Calculated properties

According to transition-state theory on RPBE with PBEsol's prefactor, one Ru atom adsorbed on the Pt(111) slab with an applied equibiaxial tensile strain of 1.5% (remark: not checked against measurements) has a rate per path of hopping in the easiest direction (25 °C) of 8.7e+06 s⁻¹, a rate per path of hopping in the easiest direction (100 °C) of 1.2e+08 s⁻¹, a rate per path of hopping in the easiest direction (250 °C) of 2.4e+09 s⁻¹ and a rate per path of hopping in the easiest direction (400 °C) of 1.3e+10 s⁻¹.
According to r²SCAN, Cl substituting for Si at the metastable form of the coincidence interface of Si-terminated NiSi2(111) with N-terminated TiN(111) (most stable site, one solute atom per 0.88 nm², matched at 7:12 surface cells, rotated by 10.9°, TiN strained by -2.8% and -2.8%) (remark: an idealized interface, with no sites tried inside the TiN; the clean interface may be only metastable) has a shortest Cl-Si distance from the solute of 2.18 Å, a shortest Cl-Ni distance from the solute of 2.23 Å, a shortest Cl-N distance from the solute of 2.91 Å, a Bader charge of the Cl solute of -0.74 e and a Voronoi volume of the Cl solute of 16.6 Å³.
According to r²SCAN, substitutional Pd on the Cd site in zinc-blende cadmium telluride (net spin 2 μB at charge 0 and 1 μB at charge -1) has a mass-weighted displacement ΔQ between the charge states (0/-1) of 4.86 amu^½ Å and a largest displacement of an atom between the charge states (0/-1) of 0.13 Å.
According to BEEF-vdW on rescaled rev-vdW-DF2 geometries, P at a subsurface interstitial site of Si-terminated tetragonal WSi2(112) (1.2 P atoms/nm², most stable site 2.15 to 4.3 Å deep) (remark: the same calculation in rev-vdW-DF2 missed its lab check on pure metals; metastable, as a structure with a displaced host atom lies over 1 eV lower) has an absorption energy (P taken from gaseous PH3 minus 3/2 H2, negative if exothermic) of 5.60 eV and an energy relative to P on the surface of 6.64 eV.
According to LDA on r2SCAN+rVV10 geometries, Ce-doped 180° (010) domain wall (Ce on the Zr site) in the polar orthorhombic Pca2_1 phase of ZrO2 (with the tetragonal pattern reversed and the polar layers in register, which is locally Pbca, charge 0, defect at (0, 0, 0) of the non-polar parent's cell, one defect per 54 Å² of wall) (remark: not checked against measurements) has a binding energy to the wall (positive if they attract) of 0.012 eV and a size of its energy difference between the two domains of 0.000 eV.
According to rev-vdW-DF2, bilayer GaTe (GaSe type), antiparallel, AbbA BaaB (sites lettered from the bottom, anions in capitals) (remark: not checked against measurements) has an interlayer shear mode of rigid layers of 11.7 cm-1 and an interlayer breathing mode of rigid layers of 21.7 cm-1.
At the PBE0-D3(BJ) on a saddle from the learned potential OrbMol-v2 level, the gas-phase abstraction Rh(cod)Cp + Br → Rh(cyclo[CH2CH2CHCHCH2CHCHCH])Cp + HBr (cod: 1,5-cyclooctadiene) (remark: not checked against measurements; DFT didn't confirm this saddle) shows a transition-state electronic energy relative to the separated reactants (doublet path) of -41.9 kJ/mol.
At the PBEsol on HSE06 geometries level, substitutional Ir on the Ti site in rutile (titanium dioxide) (charge +1, spin 1, about D2h symmetry, nucleus: Ti with 6 O at 1.88 to 2.05 Å, 3.61 Å from the atom with the most spin, mean of 4 alike) shows a net spin on the atom (in its Voronoi cell) of 0.013 electrons.
At the r2SCAN on r2SCAN+rVV10 geometries level, a Cl atom (bonded to Al) of intact adsorbed AlCl3 on bare monoclinic ZrO2(-111) (coverage 0.75 per nm²) (remark: at best metastable, as a reacted form is lower) shows a Bader charge of Cl (ground state) of -0.81 e, a Bader charge of Cl (with the core hole, counting its charge) of 0.04 e and an adsorbate's gain of Bader electrons with the core hole (which overstates the charge transfer) of 0.12.
At the r2SCAN on r2SCAN+rVV10 geometries level, a surface Cu atom (bonded to 9 Cu, and to S of the adsorbate; level with the adsorbate-free surface's top heavy atom) beside intact adsorbed SF4 on bare Cu(111) (coverage 1.14 per nm²) shows a Bader charge of Cu (ground state) of 0.04 e and a Bader charge of Cu (with the core hole, counting its charge) of 0.52 e.
At the GGA-PBEsol level, the band of the bend of OH bonded to two Hf (the 3rd highest in wavenumber of 3 such; 4 modes per cell) on hydroxylated (001) face of monoclinic-phase HfO2 with bridge-bonded OH at an areal density of 7.6 nm⁻² (1.1 nm² cell) (remark: not checked against measurements; less sure, as it couples to atoms that were held) shows an infrared intensity (per cell, field normal to the surface) of 0.4 km/mol.
According to PBEsol on r2SCAN geometries, substitutional Pt on the Al site in niobium trialuminide (space group I4/mmm) (the lowest of the inequivalent sites, rich limits set by the pure elements or spontaneous vacancies, ignoring other compounds) (remark: not checked against measurements) has a solution energy (Nb-rich, Pt from bulk Pt) of -1.24 eV and a solution energy (Al-rich, Pt from bulk Pt) of -0.68 eV.
At the r²SCAN level, an In atom (bonded to 5 O; 3.03 Å from the defect) at interstitial H (charge +1; as a hydroxyl; nearest metals In at 2.6 Å, In at 2.6 Å, In at 2.7 Å, Zn at 2.8 Å and Zn at 2.9 Å) in amorphous InZnO_x (In/Zn = 2/1) (remark: not checked against measurements; a learned potential made the glass; without the cell's charged background, about 0.2 eV higher per unit of positive charge; with the core hole its sign may differ) shows an initial-state In 1s binding-energy shift (relative to its element's mean in the defect-free film) of 0.31 eV and an initial-state In 1s binding-energy shift (relative to the same atom without the defect) of 0.03 eV.
According to r2SCAN on r2SCAN+rVV10 geometries, a surface Co atom (bonded to H and 9 Co; level with the adsorbate-free surface's top heavy atom; one of 3 alike) beside reacted AlHMe2 (split into CH3Al (on Co), H (on Co) and CH3 (on Co)) on adsorbate-free Co(0001) (coverage 1.19 per nm²) (remark: other products may be lower) has a Bader charge of Co (ground state) of 0.06 e, a Bader charge of Co (with the core hole, counting its charge) of -0.05 e, a local spin moment of Co (ground state) of 1.80 μB, a local spin moment of Co (with the core hole) of 0.46 μB and a range of the initial-state Co 2p3/2 shifts over the like atoms (highest less lowest) of 0.05 eV.
At the transition-state theory with Eckart tunneling on r2SCAN-D4//ωB97X-D3(BJ) level, the gas-phase addition WOF4 + SiH3N(CH3)2 → W(N(CH3)2)(SiH3O)F4 (remark: not checked against measurements; may be far slower at low pressure) shows a log10 of the rate constant in cm³ molecule⁻¹ s⁻¹ (100 °C, high-pressure limit) of -18.1, a log10 of the rate constant in cm³ molecule⁻¹ s⁻¹ (200 °C, high-pressure limit) of -17.7, a log10 of the rate constant in cm³ molecule⁻¹ s⁻¹ (300 °C, high-pressure limit) of -17.4 and a log10 of the rate constant in cm³ molecule⁻¹ s⁻¹ (400 °C, high-pressure limit) of -17.1.
At the r²SCAN level, Ni diffusion by exchange with a vacancy in rhodium silicide (space group Pnma) (on Si's site, paired with a vacancy of Si, axes b < a < c) (remark: not checked against measurements) shows a solute-vacancy binding energy (positive if they attract) of 0.20 eV.
At the r2SCAN+rVV10 level, the band of the O-H stretch of hydrogen-bonded OH bonded to Si (one mode per cell) at the reacting site after the step O-MoCl3(OH)* + H2O → O-MoCl2(OH)2* + HCl (earlier: MoCl5 binds at O-H and loses Cl as HCl, then H2O replaces the grafted group's Cl with OH, releasing HCl) on hydroxylated (101) face of α-cristobalite SiO2 with 4.9 OH nm⁻² present as single silanols (1.6 nm² cell) (remark: such values missed their lab check in r2SCAN+rVV10; the product may have lower forms) shows a harmonic wavenumber of 3567 cm-1 and a harmonic wavenumber with D in place of H of 2599 cm-1.
At the r2SCAN on HSE06 geometries level, substitutional N on the O site next to substitutional Ta on the Hf site in ordered Hf0.5Zr0.5O2 (space group Pc) (polar orthorhombic phase, Hf and Zr in alternate (001) planes, charge +1, spin 1/2, on the O site with 2 Hf and 1 Zr at a mean 2.11 Å, about C1 symmetry, nucleus: Hf with 6 O at 2.03 to 2.24 Å and 1 N at 2.25 Å, 2.25 Å from the atom with the most spin) (remark: hardly checked against measurements for such a metal; this charge is never the stable one; the isotropic part lacks core polarization) shows an isotropic ¹⁷⁷Hf hyperfine coupling a of -17.3 MHz and an axial ¹⁷⁷Hf hyperfine coupling b (A∥ = a + 2b) of -0.65 MHz.
According to PBE0-D3(BJ)/SMD//B3LYP-D4, the aqueous cleavage of the Ge-Ge bond of GeH-Ge at a corner of a ten-atom cage cut from germanium and capped with H, as on a (111) face (a cluster model of germanium) by water (3 further explicit waters, in pure water, direct path with no adduct) (remark: this method missed its lab check) has a Gibbs energy of the reactant complex relative to the separated reactants (25 °C) of 13.5 kJ/mol, a Gibbs energy of the intermediate relative to the separated reactants (with the bond broken and a new group on the center, 25 °C) of 152.8 kJ/mol, a Gibbs energy of the second transition state relative to the separated reactants (H transfer, 25 °C) of 151.7 kJ/mol and a Gibbs energy of the product complex relative to the separated reactants (25 °C) of 60.9 kJ/mol.
At the HSE06 on r2SCAN geometries level, a Ga atom (bonded to 4 O; 3.46 Å from the defect) at an O vacancy holding one H (charge +1; as H on metal; the missing O was bonded to 1 Ga and 3 Zn; nearest metals Zn at 1.7 Å, Zn at 2.0 Å, Ga at 2.1 Å, Zn at 2.9 Å and Ga at 3.4 Å) in amorphous Ga-Zn oxide (Ga:Zn = 1:1) (remark: such values missed their lab check; a learned potential made the glass; the sign means little, as η is near 1) shows a quadrupole coupling C_Q of ⁷¹Ga of -8.8 MHz.
At the r2SCAN+rVV10//rev-vdW-DF2 level, the reaction Ir(acac)(CO)2* → Ir(CH3C(O)CC(CH3)O)(CO)2* + H* on Ir(111) precovered with 11.2 Al per nm² (1.61 nm² cell, acac: acetylacetonate) (remark: the same calculation in rev-vdW-DF2 missed its lab check on clean surfaces' barriers; the barrier may be far too high, as the path may not begin at the reactant's lowest pose; the surface itself rearranges; the search may have missed a lower arrangement of the layer; the barrier may be too low, as DFT didn't follow the whole path) shows an energy of the transition state relative to the gas-phase reactant of -3.10 eV.
According to GGA-PBEsol, the Ta site occupied by Ti in a stack of amorphous Ta2O5 between two TiN(001) contacts with an extra 5.2 O per nm² (2.6 Å from the electrode's outer plane at interface 1, at a site bonded to 1 N + 6 O, 8.6×10¹³ per cm²) (remark: one site in one model) has a number of Bader electrons that the electrode gains from the defect of -0.32 and a Bader charge of the Ti atom of 2.21 e.
According to LAK on r2SCAN geometries, an O atom (bonded to 3 In and 1 Ga; 3.25 Å from the defect) at an O vacancy (charge 0; the missing O was bonded to 2 In and 1 Ga; nearest metals Ga at 1.5 Å, In at 1.9 Å, In at 2.4 Å, In at 3.2 Å and Ga at 3.3 Å) in amorphous InGaO_x (In/Ga = 2/1) (remark: such values missed their lab check; a learned potential made the glass; the sign means little, as η is near 1) has a quadrupole coupling C_Q of ¹⁷O of 2.70 MHz.
At the binary-encounter-Bethe (BEB) theory on G0W0 levels//ωB97X-D3(BJ) level, gaseous Al(SiH3) (name: (silyl)aluminium) (remark: not checked against measurements) shows a total electron-impact ionization cross section at 50 eV of 9.63 Å², a total electron-impact ionization cross section at 70 eV of 9.16 Å², a total electron-impact ionization cross section at 100 eV of 8.14 Å², a total electron-impact ionization cross section at 200 eV of 5.70 Å², a total electron-impact ionization cross section at 500 eV of 3.04 Å² and a total electron-impact ionization cross section at 1000 eV of 1.77 Å².